r2SCAN gives As_2O≡Ga• near Al2O3 on cation-terminated In0.5Ga0.5As(001) (0.5 Å into the In0.5Ga0.5As from interface 2, the lower cation-terminated (001) face of In0.5Ga0.5As against Al2O3, total charge 0, reaction: among the atoms of Ga-H + H′2, a step that breaks In-H and H-H and forms Ga-H, In-O and H-H) (remark: one path at one site in one model; the reactants have a lower arrangement; not checked against measurements) an initial-state energy relative to the isolated neutral passivated site and gas-phase H2 of 0.67 eV.